First-principles data

With LAK with a full core hole on r2SCAN geometries, we obtain for an O atom (of a hydroxyl; neighbours Ga at 1.89 Å (which has 4 O), Zn at 2.01 Å (4 O), Zn at 2.25 Å (4 O); H at 1.011 Å; 1.01 Å from the defect) at interstitial H (charge +1; as a hydroxyl; nearest metals Ga at 2.3 Å, Zn at 2.4 Å, Zn at 2.5 Å, Ga at 2.7 Å and Ga at 2.8 Å) in amorphous Ga-Zn mixed oxide with a molar Ga-to-Zn ratio of 1:1 (1 eV broadening, energies calibrated against the measured ZnO peak) (remark: such values missed their lab check; a learned potential made the glass) an O K-edge absorption onset at a cross section of 0.25 Mb of 534.08 eV, a center of mass of the O K-edge XAS spectrum between 528 and 548 eV of 539.54 eV and an energy of the sole O K-edge XANES peak of 539.5 eV.
Calculations on the band of the bend of OH bonded to Hf and Si (mixed with the Si-O stretch of O bonded to Hf and Si; 2 modes per cell) at the reacting site after the step O-HfI3* + NH3 → O-HfI2(NH2)* + HI (earlier: HfI4 binds at O-H and loses I as HI) on α-cristobalite SiO2(101) with 4.9 single silanols per nm² (1.6 nm² cell) with r2SCAN+rVV10 (remark: not checked against measurements; the product may have lower forms) yield an infrared band strength per cell for out-of-plane polarisation of 580 km/mol.